{"compound": "Ca2ZnH3O3F3", "space_group": "Cm", "method": "r2SCAN", "static relative permittivity": 7}
{"compound": "RbK2ReO4", "space_group": "I-4", "system": "at 10 GPa", "method": "r2SCAN", "static relative permittivity": 6}
{"compound": "GaAl4As4Sb", "space_group": "I-4m2", "method": "r2SCAN", "remark": "doubtful", "static relative permittivity": 11}
{"compound": "GaPTe2Se2", "space_group": "P1", "method": "r2SCAN", "static relative permittivity": 12}